Computed values

Calculations on the gas-phase dissociative ionization e⁻ + MoO2Cl2 → MoOCl2⁺ + O + 2 e⁻ with B2GP-PLYP-D3(BJ)//ωB97X-D3(BJ) (remark: not checked against measurements) yield a thermodynamic threshold (T = 0 K) of 15.42 eV.
With B2GP-PLYP-D3(BJ)//ωB97X-D3(BJ), we obtain for the gas-phase dissociative electron attachment e⁻ + Si(NEt2)(OMe)2 → Si(NEt2)(OMe) + OCH3⁻ (remark: not checked against measurements) a thermodynamic threshold (T = 0 K) of 1.28 eV.
With ωB97M-V//ωB97X-D3(BJ), we obtain for the gas-phase dissociative electron attachment e⁻ + Zr(tBu)Cl3 → ZrCl3⁻ + tBu (remark: not checked against measurements; a ground state's spin is unsure) a thermodynamic threshold (T = 0 K) of 1.19 eV.
Calculations on gas-phase dissociative attachment (e + As(NH$_2$)$_2$ → NH$_2$ + As(NH$_2$)⁻) with r²SCAN-D4//ωB97X-D3(BJ) (remark: not checked against measurements) yield a thermodynamic threshold (T = 0 K) of 2.04 eV.
Calculations on the NiPr$_2$ + H⁺ + 2e⁻ channel in the electron ionization of gas-phase HNiPr$_2$ (parent molecule: diisopropylamine) with B2GP-PLYP-D3(BJ)//ωB97X-D3(BJ) (remark: this method's mean absolute error is over its lab check's limit) yield a thermodynamic threshold (T = 0 K) of 17.47 eV.
Calculations on e + POCl → O + PCl+ + 2e (dissociative ionization, gas phase) with PBE0-D3(BJ)//ωB97X-D3(BJ) (remark: not checked against measurements) yield a thermodynamic threshold (T = 0 K) of 15.54 eV.
Calculations on the gas-phase dissociative ionization e⁻ + pyrrole → C4H4N (SMILES C1=C[N]C=C1) + H⁺ + 2 e⁻ with CCSD(T)//ωB97X-D3(BJ) yield a thermodynamic threshold (T = 0 K) of 17.62 eV.
With r²SCAN-D4//ωB97X-D3(BJ), we obtain for the electron-impact fragmentation of TaHCl$_4$ gas into the cation TaHCl$_3$⁺ and the atomic anion Cl⁻ (remark: not checked against measurements) a thermodynamic threshold (T = 0 K) of 7.82 eV.
Calculations on the gas-phase dissociative electron attachment e⁻ + SnCl2(OMe) → SnCl2⁻ + OCH3 with r²SCAN-D4//ωB97X-D3(BJ) (remark: not checked against measurements) yield a thermodynamic threshold (T = 0 K) of -0.33 eV.
With PBE0-D3(BJ)//ωB97X-D3(BJ), we obtain for dissociative electron attachment to gas-phase SiF$_3$I yielding SiF$_3$⁻ + I (remark: not checked against measurements) a thermodynamic threshold (T = 0 K) of 1.05 eV.
With ωB97M-V//ωB97X-D3(BJ), we obtain for the fragmentation of gaseous SnH$_2$(NH$_2$)$_2$ into SnH$_2$(NH$_2$) and NH$_2$⁻ upon electron capture (remark: not checked against measurements) a thermodynamic threshold (T = 0 K) of 2.46 eV.
Calculations on the gas-phase ion-pair formation e⁻ + SMe → H2CS⁺ + H⁻ + e⁻ (parent molecule: methanethiyl radical) with PBE0-D3(BJ)//ωB97X-D3(BJ) (remark: not checked against measurements) yield a thermodynamic threshold (T = 0 K) of 10.94 eV.
With PBE0-D3(BJ)//ωB97X-D3(BJ), we obtain for the gas-phase dissociative ionization e⁻ + WCl5(SMe) → WCl5⁺ + SMe + 2 e⁻ (remark: not checked against measurements) a thermodynamic threshold (T = 0 K) of 10.00 eV.
Calculations on the fragmentation of gaseous RhO(OH)$_2$ into RhO(OH) and OH⁻ upon electron capture with r²SCAN-D4//ωB97X-D3(BJ) (remark: not checked against measurements) yield a thermodynamic threshold (T = 0 K) of 1.73 eV.
With r²SCAN-D4//ωB97X-D3(BJ), we obtain for the gas-phase ion-pair formation e⁻ + In(iPr)3 → In(iPr)2⁺ + iPr⁻ + e⁻ (remark: not checked against measurements) a thermodynamic threshold (T = 0 K) of 7.88 eV.
Calculations on the gas-phase dissociative electron attachment e⁻ + Re(O)Me → ReO + CH3⁻ with ωB97M-V//ωB97X-D3(BJ) (remark: not checked against measurements; a ground state's spin is unsure; lacks the spin-orbit correction) yield a thermodynamic threshold (T = 0 K) of 3.11 eV.
With r²SCAN-D4//ωB97X-D3(BJ), we obtain for the electron-impact fragmentation of MoF$_2$Cl$_3$ gas into the cation MoFCl$_3$⁺ and the atomic anion F⁻ (remark: not checked against measurements) a thermodynamic threshold (T = 0 K) of 9.27 eV.
With ωB97M-V//ωB97X-D3(BJ), we obtain for dissociative electron attachment to gas-phase RhCl(CO)$_2$ yielding Rh(CO)$_2$⁻ + Cl (remark: not checked against measurements) a thermodynamic threshold (T = 0 K) of 1.86 eV.
Calculations on the electron-impact fragmentation of PO$_2$ gas into the cation PO⁺ and the atomic anion O⁻ with ωB97M-V//ωB97X-D3(BJ) (remark: not checked against measurements) yield a thermodynamic threshold (T = 0 K) of 11.94 eV.
With ωB97M-V//ωB97X-D3(BJ), we obtain for the fragmentation of gaseous ZrCl(NH$_2$)$_2$ into ZrCl(NH$_2$) and NH$_2$⁻ upon electron capture (remark: not checked against measurements; a ground state's spin is unsure) a thermodynamic threshold (T = 0 K) of 3.92 eV.
With B2GP-PLYP-D3(BJ)//ωB97X-D3(BJ), we obtain for the gas-phase dissociative ionization e⁻ + SnMe(OH) → SnMe⁺ + OH + 2 e⁻ (remark: not checked against measurements) a thermodynamic threshold (T = 0 K) of 10.66 eV.
With B2GP-PLYP-D3(BJ)//ωB97X-D3(BJ), we obtain for the gas-phase ion-pair formation e⁻ + Hf(OiPr)3 → Hf(OiPr)2⁺ + OiPr⁻ + e⁻ (remark: not checked against measurements) a thermodynamic threshold (T = 0 K) of 9.15 eV.
Calculations on the gas-phase ion-pair formation e⁻ + BF3(py) → BF3⁻ + pyridine⁺ + e⁻ (py: pyridine) with B2GP-PLYP-D3(BJ)//ωB97X-D3(BJ) (remark: not checked against measurements) yield a thermodynamic threshold (T = 0 K) of 10.71 eV.
Calculations on the SeOF$_2$ + F⁺ + 2e⁻ channel in the electron ionization of gas-phase SeOF$_3$ with B2GP-PLYP-D3(BJ)//ωB97X-D3(BJ) (remark: not checked against measurements) yield a thermodynamic threshold (T = 0 K) of 18.10 eV.
With CCSD(T)//ωB97X-D3(BJ), we obtain for the gas-phase ion-pair formation e⁻ + SnMe2(OMe) → SnMe(OMe)⁺ + CH3⁻ + e⁻ (remark: not checked against measurements) a thermodynamic threshold (T = 0 K) of 9.29 eV.
With PBE0-D3(BJ)//ωB97X-D3(BJ), we obtain for the CH$_3$ + H⁻ channel of DEA to gaseous CH$_4$ (remark: not checked against measurements) a thermodynamic threshold (T = 0 K) of 3.74 eV.
With B2GP-PLYP-D3(BJ)//ωB97X-D3(BJ), we obtain for the gas-phase ion-pair formation e⁻ + Ag(dmae) → Ag⁻ + dmae⁺ (rearranged) + e⁻ (dmae: 2-dimethylaminoethoxo) (remark: not checked against measurements) a thermodynamic threshold (T = 0 K) of 5.86 eV.
Calculations on the gas-phase ion-pair formation e⁻ + Ir(MeCp)(CO)2 → Ir(MeCp)(CO)⁻ + CO⁺ + e⁻ with B2GP-PLYP-D3(BJ)//ωB97X-D3(BJ) (remark: not checked against measurements) yield a thermodynamic threshold (T = 0 K) of 15.48 eV.
Calculations on the gas-phase dissociative electron attachment e⁻ + SnEt → Sn⁻ + C2H5 with r²SCAN-D4//ωB97X-D3(BJ) (remark: not checked against measurements) yield a thermodynamic threshold (T = 0 K) of 0.52 eV.
With CCSD(T)//ωB97X-D3(BJ), we obtain for the electron-impact fragmentation of IrOBr$_3$ gas into the cation IrBr$_3$⁺ and the atomic anion O⁻ (remark: not checked against measurements; some of this molecule's thresholds have a large triples correction; a ground state's spin is unsure) a thermodynamic threshold (T = 0 K) of 11.86 eV.
Calculations on the gas-phase dissociative electron attachment e⁻ + SnF4(OMe2) → SnF3(OMe2)⁻ (as loosely held pieces) + F with r²SCAN-D4//ωB97X-D3(BJ) (remark: not checked against measurements) yield a thermodynamic threshold (T = 0 K) of 1.09 eV.
With PBE0-D3(BJ)//ωB97X-D3(BJ), we obtain for electron-impact ion-pair formation from gas-phase HfCl$_4$(AsH$_3$) producing HfCl$_4$⁻ and AsH$_3$⁺ (remark: not checked against measurements) a thermodynamic threshold (T = 0 K) of 8.90 eV.